DFT results

With r²SCAN+rVV10, we obtain for C-substituted Hf0.5Zr0.5O2 with the tetragonal P42/nmc structure and an C cation fraction of 3.12% (zero stress, one Zr16Hf15CO64 special quasirandom structure (SQS)) (remark: the tetragonal cell is distorted, and is tetragonal only on average) a mean Born dynamical charge of C of 2.66 e, a mean Born dynamical charge of Hf of 5.26 e, a mean Born dynamical charge of Zr of 5.34 e and a mean Born dynamical charge of O of -2.61 e.